Task: estimate the HISS result for near-interface W_Ga plus H in an a-SiO2/a-InGaZnO4 stack (d_int = 0.3 Å (in a-InGaZnO4, from interface #1)) (remark: one site in one model; one charge is only metastable; the glass itself may hold the carrier; the passivant doesn't stay bonded at the defect; includes a wider rearrangement of the stack; its depth differs with its charge; not checked against measurements).
Answer: transition level above valence band of amorphous InGaZnO4 (+2/+1) 4.44 eV and transition level above valence band of amorphous InGaZnO4 (+2/0) 4.33 eV